wurtzite GaN, Fe atom occupying a Ga lattice site adjacent to a B atom occupying a Ga lattice site, charge 0, spin 5/2, about C1 symmetry, nucleus: Ga with 4 N at 1.95 to 1.96 Å, 3.22 Å from the atom with the most spin
functional: HSE
remark: the isotropic part lacks core polarization
⁶⁹Ga A-tensor eigenvalue of least magnitude: 5.11 MHz
gallium-69 hyperfine parameter along the principal axis of second-strongest coupling: 5.91 MHz
principal value of A(⁶⁹Ga) with the greatest magnitude: 8.28 MHz